DFT results

Within HSEsol, an atomically thin sheet of tin hafnium sulfide Sn₂HfS₆ is found to have a calculated bandgap energy of 1.8 eV.
Cd6SSeTe4 [Cm] was studied in DD-RSH-CAM+SOC, where its calculated bandgap energy equals 1.7 eV.
Within DFT (LDA), Sn₆H₁₈F₂N₂Pd [C2/m, monoclinic] is found to have a calculated bandgap energy of 2.0 eV.
Within DFT-HSE06, ordered Ga₀.₈Al₀.₂P [I-4m2, tetragonal] is found to have a calculated bandgap energy of 2.3 eV.
Al2BP2As [I-4m2] was studied in DFT-HSE06, where its calculated bandgap energy equals 1.5 eV.
SrScAgTe3 [C2/m] was studied in DFT-r2SCAN, where its calculated bandgap energy equals 0.5 eV.
Within DFT-HSE06, the Mg-Pt-Ni-In compound MgPtNiIn [F-43m, cubic] is found to have a calculated bandgap energy of 0.0 eV.
Within DFT-PBEsol, the zinc gallium aluminum oxide Zn₂Ga₃AlO₈ [R-3m, rhombohedral] (strained +1.8% in shear between [1-100] and [0001]) is found to have a calculated bandgap energy of 2.8 eV.
Within HSE06+D3(BJ), ordered Hf₀.₅Zr₀.₅S₃ [Pm, monoclinic] is found to have a calculated bandgap energy of 1.9 eV.
Within DD-r²SCANH, C₂₄H₂₂N₂O₄ [P-1, triclinic] is found to have a calculated bandgap energy of 3.7 eV.
Hg3Zn2S5 [I-4m2] (+1% uniaxial strain along [001]) was studied in DFT-HSE06, where its calculated bandgap energy equals 1.3 eV.
Within DFT-HSE06, Zr3Rh2PdAlIn2 [Amm2] (+2% biaxial strain in the (001) plane, other dimensions held) is found to have a calculated bandgap energy of 0.0 eV.
the Mn-Pd-In compound Mn₂PdIn [F-43m, cubic] was studied in DFT-PBEsol, where its calculated bandgap energy equals 0.0 eV.
the Hf-Pd compound HfPd₇ [Fm-3m, cubic] (P = 4.5 GPa) was studied in DFT-HSE06, where its calculated bandgap energy equals 0.0 eV.
Within mBJ, the strontium hafnium platinum oxide Sr₂HfPtO₆ [Fm-3m, cubic] (P = 10 GPa) is found to have a calculated bandgap energy of 3.0 eV.
V₄Si₂CN [P-3m1, trigonal] was studied in PBEsol+DMFT, where its calculated bandgap energy equals 0.0 eV.